At the r²SCAN level, the Ti–In complex (Ti_Hf–In_Hf) in monoclinic hafnia (lowest formation energy configuration for each q) (remark: the pair may not be bound; not checked against measurements) shows a charge-state transition level (-1/-2) referenced to the VBM of 3.62 eV, a d(E_T − E_V)/dp, -1/-2 level of 27 meV/GPa and a d[E_C − ε(-1/-2)]/dP of -21 meV/GPa.

According to HISS, Cu on B's site in BN (F-43m) (net spin 2 μB at charge 0 and 1 μB at charge -1, in a metastable form at charge 0) (remark: this method missed its lab check) has a charge-state transition level (0/-1) referenced to the VBM of 2.06 eV and a charge-state transition level (0/-1) under the CBM of 4.60 eV.

At the r²SCAN level, the vacancy–Na complex (V_O–Na_Zn) in zinc(II) oxide (net spin moment: 1 μB for charge 0, 0 μB for charge -1) (remark: one charge is never the lowest (negative U); this method missed its lab check) shows a charge-state transition level (0/-1) referenced to the VBM of 1.00 eV and a charge-state transition level (0/-1) under the CBM of 0.26 eV.

According to HSE06, interstitial Ru in 4H-silicon carbide (net spin moment: 1 μB for charge -1, 0 μB for charge -2) has a charge-state transition level (-1/-2) referenced to the VBM of 2.45 eV and a charge-state transition level (-1/-2) under the CBM of 0.69 eV.

According to HSE06, carbon adatom on a free-standing trigonal-prismatic (2H) MoS2 monolayer (remark: at one charge the adatom has sunk in, nearly as a split interstitial; the same atoms are lower as another defect; such values missed their lab check) has a charge-state transition level (+1/0) referenced to the VBM of 0.78 eV, a charge-state transition level (+1/0) under the CBM of 1.44 eV and a (+1/0) charge transition level relative to the vacuum level of -5.60 eV.

At the DD-r²SCAN level, O on F's site next to a vacancy of F in CaF2 (Fm-3m) (in its lowest form at each charge) (remark: not checked against measurements) shows a charge-state transition level (0/-1) referenced to the VBM of 10.62 eV, a d(E_T − E_V)/dp, 0/-1 level of 30 meV/GPa and a d[E_C − ε(0/-1)]/dP of 41 meV/GPa.

According to r²SCAN, the Hf–F complex (Hf_Y–F_O) in C-type yttria (lowest formation energy configuration for each q) (remark: the pair may not be bound; its two charges lie on unlike sites or axes; not checked against measurements) has a charge-state transition level (+2/0) referenced to the VBM of 3.89 eV, a d(E_T − E_V)/dp, +2/0 level of 8 meV/GPa and a d[E_C − ε(+2/0)]/dP of 19 meV/GPa.

At the r²SCAN with HSE06 band edges level, Co replacing Ga in Ga3AlP4 (No. 215) (atomically ordered alloy) (remark: less sure for a partly filled d or f shell; this method missed its lab check) shows a charge-state transition level (+1/0) referenced to the VBM of 0.23 eV, a charge-state transition level (+1/0) under the CBM of 2.06 eV, a charge-state transition level (0/-1) referenced to the VBM of 0.59 eV and a charge-state transition level (0/-1) under the CBM of 1.69 eV.

According to HSE06, Au replacing In in c-indium(III) oxide (In site with O coordination number 6 and average bond distance 2.19 Å, supercell moment 1 μB for charge +1, 0 μB for charge 0, metastable atomic arrangement for charge +1) (remark: one charge is never the lowest (negative U)) has a charge-state transition level (+1/0) referenced to the VBM of 1.11 eV and a charge-state transition level (+1/0) under the CBM of 1.50 eV.

At the r²SCAN level, the vacancy–La complex (V_O–La_Hf) in hafnium orthosilicate (No. 141) (lowest formation energy configuration for each q) (remark: not checked against measurements) shows a charge-state transition level (+1/-1) referenced to the VBM of 2.83 eV, a d(E_T − E_V)/dp, +1/-1 level of -3 meV/GPa and a d[E_C − ε(+1/-1)]/dP of 28 meV/GPa.

At the HSE06 level, interstitial O in Zn4SeS3 (No. 215) (atomically ordered alloy) (remark: a lower state may be missing; a charge may not be stable; the host's gap may be too narrow; this method missed its lab check) shows a charge-state transition level (+2/+1) referenced to the VBM of 0.10 eV, a charge-state transition level (+2/+1) under the CBM of 2.93 eV, a charge-state transition level (+1/0) referenced to the VBM of 0.32 eV and a charge-state transition level (+1/0) under the CBM of 2.71 eV.

According to HSE06, the Si–N complex (Si_Ga–N_P) in gallium(III) phosphide (lowest formation energy configuration for each q) (remark: not checked against measurements) has a charge-state transition level (0/-1) referenced to the VBM of 1.83 eV, a d(E_T − E_V)/dp, 0/-1 level of 29 meV/GPa and a d[E_C − ε(0/-1)]/dP of -49 meV/GPa.